First-principles data

Calculations on Li2Sn2C3 (space group R3m) (at 4 GPa) with GGA-PBEsol yield a density of states within about 0.2 eV of the Fermi level of 0.313 states/eV per atom.
Calculations on ordered Ga0.2Al0.8Sb (space group Imm2, No. 44) (-1.5% biaxial strain in the (010) plane) with PET-OMAD-S (machine-learned potential) yield an energy relative to the unstrained cell of 4.319 meV/atom and a mean in-plane stress, positive in tension of -1.599 GPa.
With HSE, we obtain for InGaAl2P4 (space group R3m, No. 160) a calculated band gap of 1.9 eV.
Calculations on MgCdSn2O6 (space group R3, No. 146) (+1.8% shear strain between [11-20] and [0001]) with HSE06@PBE yield a calculated band gap of 3.1 eV.
Calculations on B2 RuAl (-1.2% uniaxial strain along [001]) with GGA-PBE yield a lowest optical phonon at the zone centre (negative if imaginary) of 309.4 cm⁻¹.
Calculations on kesterite Cu2ZnSnSe4 (-2.25% biaxial strain in the (001) plane, other dimensions held) with PBE+D3(BJ) yield an energy relative to the unstrained cell of 10.67 meV/atom and a mean in-plane stress, positive in tension of -3.395 GPa.
Calculations on Ge2SbS2I3 (space group Cmcm, No. 63) (at 2 GPa) with rev-vdW-DF2 yield a longest distance from I to its first shell of neighbours of 3.321 Å and a change in volume of -6.126 %.
With r²SCAN, we obtain for In4PN3 (space group P-43m, No. 215) a formation energy of 0.0 eV per atom.
Calculations on NiAs-type MnSb (space group P63/mmc, No. 194) (spins alternating (0001) planes) with MS2 (remark: doubtful: it includes the strain energy of another functional's geometry) yield an energy relative to the ferromagnetic start of 106.4 meV per Mn atom.
Calculations on an atomically thin sheet of GaSe with MACE-MPA-0 (machine-learned potential) yield a mean in-plane Young's modulus of the sheet of 63.66 N/m.
With PET-OMAD-S+D3(BJ) (machine-learned potential), we obtain for ZrSSe (space group P3m1, No. 156) (-1.2% uniaxial strain along [11-20]) a volume of 21 Å³ per atom.
With GGA-PBE, we obtain for Na2MnCl4 (space group Pbam, No. 55) a magnetic moment of 0.7 μB per atom.
Calculations on Mn2AlB2 MAB phase (space group Cmmm) (+1.2% uniaxial strain along [100]) with GGA-PBE yield a longest distance from B to its first shell of neighbours of 1.751 Å and a mean transverse strain of -0.354 %.
With GGA-PBE, we obtain for ZrSi5C3Ge3 (space group P3m1, No. 156) a volume of 17 Å³ per atom.
Calculations on an atomically thin sheet of ordered W0.5Mo0.5S2 (+1% biaxial strain in its plane) with r²SCAN yield an ionization energy of 5.9 eV.
With LDA, we obtain for ordered PbSe0.25Te0.75 (space group R-3m, No. 166) (+1.2% biaxial strain in the (0001) plane) a volume of 32 Å³ per atom.